First-principles data

| crystal | symmetry | case | method | remark | highest-frequency Γ mode without LO–TO splitting [cm⁻¹] |
|---|---|---|---|---|---|
| Ta₅C₃P₂ | No. 166 | - | PET-OMAD-S (machine-learned potential) | without LO-TO splitting | 646 |
| Sn8Ge3Si5 | Pm | - | PET-OMAD-S (machine-learned potential) | without LO-TO splitting | 402 |
| TaWMoCo₅ | No. 38 | - | PBEsol | without LO-TO splitting | 277 |
| zinc-blende MgSe | - | - | PBEsol | without LO-TO splitting | 271 |
| ZrGeW₂Si₂ | No. 38 | - | PET-OMAD-S (machine-learned potential) | without LO-TO splitting | 409 |
| MgZn₂O₃ | No. 119 | (110) plane strained biaxially by +1% | PBEsol | without LO-TO splitting | 579 |
| ScTaMoIr | No. 216 | - | PBEsol | without LO-TO splitting | 273 |
| SrYF₅ | No. 123 | - | PBEsol | without LO-TO splitting | 435 |
| InGa₃Al₂N₆ | No. 21 | - | r2SCAN | without LO-TO splitting | 728 |
| PtZn₂Si | No. 194 | - | PET-OMat-S (machine-learned potential) | without LO-TO splitting | 330 |
| IrAlF₆ | No. 148 | - | PBEsol | without LO-TO splitting | 661 |
| CaLaCuS₃ | No. 63 | - | MACE-MPA-0 (machine-learned potential) | without LO-TO splitting | 281 |